We ran PBEsol on RuRh3Au4 in C222, #21 and found that its calculated band gap is 0.00 eV.
We ran HSEsol on Ru3Pt in Pm-3m, #221 and found that its calculated band gap is 0.00 eV.
When Ba6In2ON in Fm-3m is calculated with r2SCAN, the calculated band gap is 0.00 eV.
When FeGaGe in F-43m, #216 is calculated with SCAN, the calculated band gap is 0.00 eV.
When ScZr3 in Pmm2 is calculated with LDA, the calculated band gap is 0.00 eV.
We ran AM05 on Ti3GeO8 in P-4m2, #115 and found that its calculated band gap is 1.94 eV.
When WSi2C3 in Imm2 (-0.75% uniaxial strain along [001]) is calculated with HSE06, the calculated band gap is 0.00 eV.
We ran PBEsol on ordered In0.25Ga0.5Al0.25Sb in P-42m, #111 (remark: doubtful: the gap is so narrow that the bands may be crossed or inverted) and found that its calculated band gap is 0.10 eV.